Computed values

the transition state of the gas-phase protolysis MgCp2 + HI → MgCpI + CpH (singlet pathway) was studied in ωB97X-D3(BJ), where its d(Mg–C) of the breaking bond equals 2.32 Å, its Mayer bond order of the scissile magnesium–carbon bond equals 1.07, its d(H–I) of the breaking bond equals 1.70 Å, its Mayer bond order of the scissile hydrogen–iodine bond equals 0.74, its distance between the Mg and I atoms of the bond being made equals 3.06 Å and its Mayer bond order between the bond-forming Mg and I atoms equals 0.27.